DFT results

monoclinic HfO2 (P21/c), Nb on Hf's site next to a vacancy of O, on the O site with 3 Hf neighbours at a mean 2.08 Å, net spin 0 μB at charge +3 and 1 μB at charge +2 / HSE (remark: the pair isn't bound at some charges; the host also self-traps holes; such values missed their lab check) / emission width at 0 K (hole capture at charge +2) 0.53 eV